Simulation summary

- beryllium tantalum scandium silicide Be2TaScSi2 in P-3m1, 4 GPa: PBEsol lattice constant a 3.640 Å, lattice constant c 6.841 Å, density 6.350 g/cm³, mean distance to the nearest neighbour 2.294 Å, mean distance from the Ta site to its 12 nearest neighbours 2.665 Å